formula, symmetry, system, theory, remark, result
N-decorated V_O near the interface between the (001) face of monoclinic HfO2 and amorphous SiO2, -, 0.7 Å into the monoclinic HfO2 from interface 1, HSE06, one site in one model, "M_tot (spin) for charge state -1 0.00 Bohr magnetons; nearest-neighbour distance of the N atom (N–Si), q = -1 1.742 Å; IAO-based partial atomic charge on N at total charge -1 -0.99 e"
(001)-oriented polar orthorhombic HfO2 (space group Pca2_1) between short-circuited (110)-oriented molybdenum electrodes, -, "8 cation planes thick, bcc Mo strained to fit the film, abrupt single-domain model, polarization counted from cubic fluorite, with 1/2 H added for each outermost cation at its top interface", PBEsol on r2SCAN+rVV10 geometries, "not checked against measurements; such voltages were far off in lab checks, mostly with the wrong sign", "V_built-in (top-electrode minus bottom-electrode electron barrier, zero electric displacement) -0.10 V"
all-amorphous Al2O3-on-SiO2 stack, -, "O vacancy with added H (charge +1; 1.1 Å into the amorphous Al2O3 from the interface; nearest its centre are H at 0.0 Å, Al at 1.7 Å and Al at 1.9 Å) in a stack", PBEsol on HSE06 geometries, atoms' shifts narrowly missed their lab check; one small model of the interface, "defect-induced initial-state O 1s binding-energy shift for one atom 2.7 Å from the defect center (lower-valued of 2 site types at that distance) 0.67 eV; defect-induced O 1s core-level binding energy shift (initial-state approximation, single atom at 2.7 Å from the defect centre, higher-valued of 2 groups there) 0.89 eV; defect-induced initial-state O 1s binding-energy shift for one atom 2.8 Å from the defect center (lower-valued of 2 site types at that distance) 0.59 eV; defect-induced O 1s core-level binding energy shift (initial-state approximation, single atom at 2.8 Å from the defect centre, higher-valued of 2 groups there) 0.93 eV; defect-induced initial-state O 1s binding-energy shift for one atom 2.9 Å from the defect center (lower-valued of 2 site types at that distance) 0.53 eV; defect-induced O 1s core-level binding energy shift (initial-state approximation, single atom at 2.9 Å from the defect centre, higher-valued of 2 groups there) 0.75 eV"
Ag3Sn, Pmmn, "D0a structure, axes b < c < a, in shear on (010) along [100], other stresses relaxed", r2SCAN, not checked against measurements, engineering shear strain γm corresponding to the stress maximum 12.1 %